| Compound | Case | Method | Remark | Solution energy (taking up rock-salt BaO and giving off monoclinic HfO2) [eV per Ba] |
|---|---|---|---|---|
| isolated slab with 6 metal-atom layers built from bulk ferroelectric Pca21 Hf0.5Zr0.5O2 in the (001) orientation | polar axis c, Hf and Zr in alternate planes, 1×2 cell, with 2 × (OH⁻ added on the positive face and H⁺ added on the negative face), doped with 1 Ba for Hf and 1 O vacancy per 53 Å² cell, dopants in the outermost cation layer at the polarization's positive face | PBEsol on r²SCAN+rVV10 geometries | not checked against measurements; includes a lasting rearrangement of the host | -1.811 |